DFT results

1. InBiSnS [No. 160]: r2SCAN density 6.077 g/cm3, average nearest-neighbour interatomic distance 2.717 angstrom, unit-cell parameter a 4.862 angstrom, c-axis lattice parameter 19.00 angstrom, average Bi-site bond length (4 nearest neighbors) 2.950 angstrom
2. Ti2RuNiAl2 [P-6m2]: r2SCAN density 6.000 g/cm3, average nearest-neighbour interatomic distance 2.519 angstrom, unit-cell parameter a 4.338 angstrom, c-axis lattice parameter 5.256 angstrom, average Ru-site bond length (11 nearest neighbors) 2.693 angstrom
3. HfAgCuIn [No. 216]: r2SCAN density 10.98 g/cm3, average nearest-neighbour interatomic distance 2.837 angstrom, unit-cell parameter a 6.552 angstrom, average Hf-site bond length (8 nearest neighbors) 2.837 angstrom
4. NbTaB2 [Pmc21]: r2SCAN density 10.82 g/cm3, average nearest-neighbour interatomic distance 2.144 angstrom, unit-cell parameter a 3.168 angstrom, cell length b 4.672 angstrom, c-axis lattice parameter 6.129 angstrom, average Ta-site bond length (7 nearest neighbors) 2.429 angstrom
5. W2Al2S5O3 [No. 44]: r2SCAN density 5.668 g/cm3, average nearest-neighbour interatomic distance 2.045 angstrom, unit-cell parameter a 6.290 angstrom, cell length b 8.500 angstrom, c-axis lattice parameter 6.904 angstrom, mean interatomic distance between oxygen and its 3 nearest neighbouring atoms 2.004 angstrom
6. ordered Ge0.75Sn0.25 [No. 166]: r2SCAN density 5.409 g/cm3, average nearest-neighbour interatomic distance 2.494 angstrom, unit-cell parameter a 4.179 angstrom, c-axis lattice parameter 40.99 angstrom, average Sn-site bond length (4 nearest neighbors) 2.656 angstrom
7. ordered SrNi2Si0.5Ge1.5 [No. 38]: r2SCAN density 6.206 g/cm3, average nearest-neighbour interatomic distance 2.494 angstrom, unit-cell parameter a 5.848 angstrom, cell length b 5.839 angstrom, c-axis lattice parameter 10.28 angstrom, mean interatomic distance between silicon and its 4 nearest neighbouring atoms 2.271 angstrom
8. PbSnSTe [P2/m]: r2SCAN density 6.859 g/cm3, average nearest-neighbour interatomic distance 3.028 angstrom, unit-cell parameter a 7.542 angstrom, cell length b 4.363 angstrom, c-axis lattice parameter 7.578 angstrom, β (conventional cell) 109.4 deg
9. NiAs-type beryllium telluride: r2SCAN density 5.843 g/cm3, average nearest-neighbour interatomic distance 2.689 angstrom, unit-cell parameter a 3.855 angstrom, c-axis lattice parameter 6.035 angstrom, shortest distance between beryllium and a neighbouring atom 2.689 angstrom [measured: BeTe (zincblende, F-43m): density = 5.09 g/cm³ (calculated (X-ray) density)]
10. PdAl [No. 198]: PBEsol density 7.760 g/cm3, average nearest-neighbour interatomic distance 2.548 angstrom, unit-cell parameter a 4.851 angstrom, average Al-site bond length (13 nearest neighbors) 2.784 angstrom [measured: a = 4.867 Å (FeSi type (B20), high-temperature phase); PdAl (rhombohedral, R-3): density = 7.75 g/cm³ (298 K, X-ray density, X-ray diffraction)]
11. ZnInGaSe3Te [P1]: r2SCAN density 5.249 g/cm3, average nearest-neighbour interatomic distance 2.488 angstrom, unit-cell parameter a 5.869 angstrom, cell length b 5.874 angstrom, c-axis lattice parameter 6.905 angstrom, average In-site bond length (4 nearest neighbors) 2.658 angstrom
12. AsSAt [No. 11]: r2SCAN density 5.372 g/cm3, average nearest-neighbour interatomic distance 2.531 angstrom, unit-cell parameter a 6.818 angstrom, cell length b 3.944 angstrom, c-axis lattice parameter 7.302 angstrom, β (conventional cell) 93.51 deg
13. HfTiTaPd [No. 99]: r2SCAN density 12.09 g/cm3, average nearest-neighbour interatomic distance 2.809 angstrom, unit-cell parameter a 3.230 angstrom, c-axis lattice parameter 6.762 angstrom, average Ta-site bond length (14 nearest neighbors) 3.042 angstrom
14. SrMgSSe [R3m]: r2SCAN density 3.889 g/cm3, average nearest-neighbour interatomic distance 2.801 angstrom, unit-cell parameter a 4.065 angstrom, c-axis lattice parameter 19.96 angstrom, average Mg-site bond length (6 nearest neighbors) 2.754 angstrom
15. AuCuGa4 [No. 123]: r2SCAN density 8.626 g/cm3, average nearest-neighbour interatomic distance 2.515 angstrom, unit-cell parameter a 4.125 angstrom, c-axis lattice parameter 6.102 angstrom, average Au-site bond length (8 nearest neighbors) 2.647 angstrom
16. calcium metasilicate (CaSiO3) [No. 74]: HSE06 density 4.250 g/cm3, average nearest-neighbour interatomic distance 1.906 angstrom, unit-cell parameter a 5.045 angstrom, cell length b 7.117 angstrom, c-axis lattice parameter 5.056 angstrom, average Si-site bond length (6 nearest neighbors) 1.788 angstrom [measured: CaSiO3 (wollastonite, P-1): density = 2.9 g/cm³ (specific gravity)]